| formula | symmetry | case | method | remark | result |
|---|---|---|---|---|---|
| Cd2STe | P3m1 | +1% axial strain along [11-20] at fixed cross-section | PET-OMAD-S+D3(BJ) (machine-learned potential) | - | E_strained − E_unstrained 0.636 meV per atom; uniaxial tensile stress (negative in compression) 0.703 GPa |
| BaSrMn2O6 | P63/mmc | +3% biaxial strain in the (0001) plane, other dimensions held | DFT (PBEsol) | not the ground state; doubtful | E_strained − E_unstrained 19.41 meV per atom |
| WCrO4 | Immm | +3% shear strain between [001] and [010] | PET-OMat-S (machine-learned potential) | doubtful: it relaxed to a cell whose proportions differ from the given one's by over 8% | E_strained − E_unstrained 3.091 meV per atom; τ 2.912 GPa |
| Sr2Ag5Zn5 | P6mm | +0.5% biaxial strain in the (0001) plane | PET-OMat-S (machine-learned potential) | - | E_strained − E_unstrained 0.274 meV per atom; avg. in-plane stress (+ = tension) 0.419 GPa |
| MgZnGe2O6 | R3 | +2.4% strain applied along the [11-20] axis | MACE-MPA-0 (machine-learned potential) | - | E_strained − E_unstrained 4.462 meV per atom; uniaxial tensile stress (negative in compression) 5.841 GPa |
| cadmoselite (cadmium(II) selenide) | - | +1% strain applied along the [0001] axis | DFT (PBE) | - | E_strained − E_unstrained 0.541 meV per atom; uniaxial tensile stress (negative in compression) 0.575 GPa |
| MgZnHf2O6 | R3 | (11-20) biaxial strain, ε = +0.5% | PET-OMat-S+D3(BJ) (machine-learned potential) | - | E_strained − E_unstrained 0.534 meV per atom; avg. in-plane stress (+ = tension) 1.459 GPa |
| CaNi2P2 | I4/mmm | +3.6% axial strain along [001] at fixed cross-section | MACE-MPA-0 (machine-learned potential) | - | E_strained − E_unstrained 8.828 meV per atom; uniaxial tensile stress (negative in compression) 4.824 GPa |